{"formula": "BaCa3Se4", "sg": "P63/mmc", "xc": "r2SCAN+rVV10", "electron mass (in the ab plane) [m_e]": 0.60, "electron mass (along c) [m_e]": 0.47}
{"formula": "Na4CoTeO6", "sg": "P2/c", "xc": "r2SCAN+U", "bulk over shear modulus": 1.56, "longitudinal sound speed [km/s]": 5.77, "transverse sound speed [km/s]": 3.39, "mean sound speed [km/s]": 3.76, "Debye temperature [K]": 494, "minimum lattice thermal conductivity [W/(m K)]": 1.4}
{"formula": "BaNiAgP", "sg": "P4/nmm", "xc": "DFT (r2SCAN)", "field gradient Vzz (Ba) [×10²¹ V/m²]": -11.1, "field gradient's asymmetry (Ba)": 0.00, "quadrupole coupling size (Ba) [MHz]": 63.3, "highest NQR line (Ba) [MHz]": 31.6, "field gradient Vzz (Ni) [×10²¹ V/m²]": 0.93, "field gradient's asymmetry (Ni)": 0.00}
{"formula": "K2(AsF6)F2", "sg": "C2/m", "xc": "DFT (r2SCAN)", "field gradient Vzz (K) [×10²¹ V/m²]": -2.17, "field gradient's asymmetry (K)": 0.50, "quadrupole coupling size (K) [MHz]": 3.17, "highest NQR line (K) [MHz]": 1.65, "field gradient Vzz (As) [×10²¹ V/m²]": -2.32, "field gradient's asymmetry (As)": 0.14}
{"formula": "Sr3RhZn", "sg": "Pmmn", "xc": "DFT (r2SCAN)", "colour CIELAB (L*)": 77, "colour CIELAB (a*)": -2, "colour CIELAB (b*)": -3, "colour CIELAB (C*)": 4}
{"formula": "C4H14MnN8O6", "sg": "P-1", "xc": "r2SCAN+rVV10", "hole mass (along c) [m_e]": 1.7}
{"formula": "TmNi3Ga2", "sg": "P6/mmm", "xc": "DFT (r2SCAN)", "absorption of a small sphere in water (400 to 700 nm) [μm²/μm³]": 20, "absorption of a small sphere in water (700 to 1350 nm) [μm²/μm³]": 4.6}
{"formula": "PtS2", "sg": "Fd-3m", "xc": "DFT (r2SCAN)", "electrons per atom (filled shells, Pt 5d)": 8.2, "band centre from the valence band top (filled shells, Pt 5d) [eV]": -3.68, "electrons per atom (filled shells, S 3p)": 4.4, "band centre from the valence band top (filled shells, S 3p) [eV]": -2.98}
{"formula": "HfTe3", "sg": "P2_1/m", "xc": "r2SCAN+rVV10", "mean Bader charge (Hf) [e]": 1.76, "mean Bader charge (Te) [e]": -0.59}
{"formula": "Se2S", "sg": "P2_1", "xc": "r2SCAN+rVV10", "electron mass (along c) [m_e]": 0.35, "electron mass (along b) [m_e]": 0.89, "electron mass (along a) [m_e]": 1.3}
{"formula": "C18H13NO2", "sg": "P-1", "xc": "hybrid DFT (HSE06)", "calculated least direct gap [eV]": 2.29, "calculated band gap with spin-orbit coupling [eV]": 2.27}
{"formula": "Pd4Pt4Au", "sg": "I4/mmm", "xc": "DFT (r2SCAN)", "volume [Å³ per atom]": 15.4}
{"formula": "SrLa2MgN", "sg": "P4/mmm", "xc": "r2SCAN+rVV10", "nearest neighbours (La–N) [Å]": 2.56, "nearest neighbours (Sr–N) [Å]": 2.71, "nearest neighbours (Sr–Mg) [Å]": 3.62}
{"formula": "LaCrO4", "sg": "I4_1/amd", "xc": "r2SCAN+U", "mean Bader basin volume (La) [Å³]": 17.8, "mean Bader basin volume (Cr) [Å³]": 7.8, "mean Bader basin volume (O) [Å³]": 16.1}
{"formula": "La2AgGaTe5", "sg": "Cmc21", "xc": "r2SCAN+rVV10", "volume [Å³ per atom]": 30.3}
{"formula": "Hf2Pd3Zn", "sg": "P4mm", "xc": "DFT (r2SCAN)", "shear modulus [GPa]": 56.7, "Young's modulus [GPa]": 152, "Poisson ratio": 0.34, "density [g/cm³]": 12.2, "hydrostatic bulk modulus [GPa]": 160, "universal anisotropy index": 1.8}
{"formula": "Cs2RbYCl6", "sg": "Pmmn", "xc": "r2SCAN+rVV10", "quadrupole coupling size (Rb) [MHz]": 9.06, "highest NQR line (Rb) [MHz]": 5.09, "field gradient Vzz (Y) [×10²¹ V/m²]": -0.27, "field gradient's asymmetry (Y)": 0.68}
{"formula": "sulvanite (Cu3VS4)", "xc": "r2SCAN shifted to the HSE06 gap", "refractive index at long wavelengths": 2.66, "electronic permittivity": 7.08, "refractive index at 589 nm": 3.03, "onset of direct absorption at 1 per μm [eV]": 2.55, "calculated onset above band gap [eV]": 0.51, "onset of direct absorption at 10 per μm [eV]": 2.71}
{"formula": "Y4GaSe3", "sg": "Pm-3m", "xc": "DFT (r2SCAN)", "interband ε2 (3 eV)": 5.6, "interband ε2 (5 eV)": 7.2}
{"formula": "FePaAsO5", "sg": "C2/c", "xc": "r2SCAN+U", "distance to the next valence band of its spin [eV]": 0.01}
{"formula": "Li3Ho3ZrS8", "sg": "R-3m", "xc": "DFT (r2SCAN)", "remark": "4f levels left out", "energy above hull [meV/atom]": 0.0, "density [g/cm³]": 4.52}
{"formula": "Ni2PdSe2", "sg": "I4/mmm", "xc": "hybrid DFT (HSE06)", "sizes of the largest moments within atomic spheres (Ni) [μB]": 1.09}
{"formula": "CsAg2CuS2", "sg": "C2/m", "xc": "r2SCAN+rVV10", "electron effective mass [electron masses]": 0.55}
{"formula": "TiPd3Pt4", "sg": "I4/mmm", "xc": "DFT (r2SCAN)", "permittivity at 633 nm (ε1)": -15, "permittivity at 633 nm (ε2)": 31}
{"formula": "LaMg2P2", "sg": "P-3m1", "xc": "DFT (r2SCAN)", "electrons per atom (filled shells, La 5d)": 2.3, "electrons per atom (filled shells, La 4f)": 0.2, "band centre from the Fermi level (filled shells, La 4f) [eV]": -2.61, "electrons per atom (filled shells, P 3p)": 4.5, "band centre from the Fermi level (filled shells, P 3p) [eV]": -3.65}
{"formula": "RbPuGeS4", "sg": "P-1", "xc": "hybrid DFT (HSE06)", "calculated band gap [eV]": 2.88}
{"formula": "12R-Cs2NaAlF6", "xc": "DFT (r2SCAN)", "gap slope with pressure [meV/GPa]": 179, "calculated gap slope with log volume [eV]": -7.42, "calculated least direct gap slope with log volume [eV]": -7.79, "hydrostatic bulk modulus [GPa]": 41.4}
{"formula": "Rb3AgF4", "sg": "Pmn2_1", "xc": "r2SCAN shifted to the HSE06 gap", "refractive index at 589 nm (along a)": 1.51, "refractive index at 589 nm (along b)": 1.52, "refractive index at 589 nm (along c)": 1.52}
{"formula": "Mg2Au3", "sg": "Fdd2", "xc": "DFT (r2SCAN)", "volume [Å³ per atom]": 17.5}
{"formula": "C9H10CoO9", "sg": "P-1", "xc": "r2SCAN+U+rVV10", "volume [Å³ per atom]": 9.2}
{"formula": "CaPd2Zn2", "sg": "I4/mmm", "xc": "DFT (r2SCAN)", "plasma frequency [eV]": 4.85, "rms Fermi velocity [×10⁵ m/s]": 6.43, "resistivity times mean free path [×10⁻¹⁶ Ω m²]": 15.5, "lowest plasma frequency [eV]": 4.62, "highest plasma frequency [eV]": 5.29, "resistivity times mean free path along best axis [×10⁻¹⁶ Ω m²]": 13.2}
{"formula": "C16H19NO", "sg": "P-1", "xc": "hybrid DFT (HSE06)", "calculated least direct gap [eV]": 3.63, "calculated band gap with spin-orbit coupling [eV]": 3.57}